Computed values

[PBE+D3(BJ)] TaWS3Se (P3m1), Sb substituting for Se, 1 in 4: substitution energy = 2.09 eV
[DFT-r2SCAN] B2 ScMg, Cu substituting for Mg, site fraction 1/16: substitution energy = -0.07 eV